Calculated properties

AlSe (space group P63/mmc) (at 600 K) was studied in r2SCAN+rVV10, where its κL equals 11 W/mK, its phonon thermal conductivity of the isotopically pure crystal equals 11 W/mK, its lattice thermal conductivity at a grain size of 100 nm equals 6.8 W/mK, its lattice thermal diffusivity αL equals 6.7 mm²/s, its volumetric specific heat at constant volume equals 1.61 MJ/(m³ K) and its heat-capacity-weighted relative anharmonic linewidth (% of phonon frequency) equals 1.5.
Within r²SCAN, WGd₃O₆Cl₃ (space group P6₃/m, No. 176) (temp. 600 K) is found to have a phonon thermal conductivity along the a axis of 0.96 W/mK, a lattice thermal conductivity κl in the b direction of 0.96 W/mK and a κph ∥ c of 2.1 W/mK.
Within r²SCAN, La6MnSn2S14 (space group P3) (at 600 K) is found to have a κL of 0.79 W/mK, a phonon thermal conductivity of the isotopically pure crystal of 0.79 W/mK, a lattice thermal conductivity at a grain size of 100 nm of 0.68 W/mK, a lattice thermal diffusivity αL of 0.47 mm²/s, a volumetric specific heat at constant volume of 1.66 MJ/(m³ K) and a heat-capacity-weighted relative anharmonic linewidth (% of phonon frequency) of 6.8.
VTaO₅ (space group P4/n, No. 85) (temp. 300 K) was studied in r²SCAN, where its κL equals 5.7 W/mK, its phonon thermal conductivity of the isotopically pure crystal equals 5.7 W/mK, its lattice thermal conductivity at a grain size of 100 nm equals 4.1 W/mK, its lattice thermal diffusivity αL equals 2.4 mm²/s, its volumetric specific heat at constant volume equals 2.34 MJ/(m³ K) and its heat-capacity-weighted relative anharmonic linewidth (% of phonon frequency) equals 2.5.